| formula | system | method | remark | result |
|---|---|---|---|---|
| a free-standing (001) film of 4 cation layers cut from antipolar orthorhombic (Pbca) Hf0.5Zr0.5O2 | indexed on a 10.0 × 5.2 × 5.1 Å cell, Hf and Zr in alternate planes, bare | one-shot HSE06 on r2SCAN+rVV10 orbitals and geometries | not checked against measurements; the k-mesh can miss a band edge | mean ionization potential (IP) of the top and bottom surfaces 7.84 eV; mean electron affinity of the two faces 2.71 eV; theoretical VBM–CBM gap (counting any surface states) 5.1 eV |
| a free-standing (001) film of 6 cation layers cut from polar orthorhombic (Pca21) HfO2 | polar axis c, at +3% biaxial strain, with 1 × (OH⁻ added on the positive face and H⁺ added on the negative face) per 28 Å² cell | r2SCAN+rVV10 | not checked against measurements; sensitive to the arrangement of H; the k-mesh can miss a band edge | ionization potential of the positively poled surface 6.83 eV; IE of the P⁻ face 6.29 eV; electron affinity χ of the positively poled surface 2.83 eV; electron affinity (EA) on the face with negative polarisation charge 2.29 eV; theoretical VBM–CBM gap (counting any surface states) 4.0 eV |
| freestanding ZrO2 membrane with (110) faces and 8 cation layers, derived from the monoclinic P21/c polymorph | HCl adsorbed on both faces, 3 per 39 Å² on each | r2SCAN+rVV10 | not checked against measurements; sensitive to the arrangement of H; the k-mesh can miss a band edge | mean ionization potential (IP) of the top and bottom surfaces 8.17 eV; mean electron affinity of the two faces 4.49 eV; theoretical VBM–CBM gap (counting any surface states) 3.7 eV |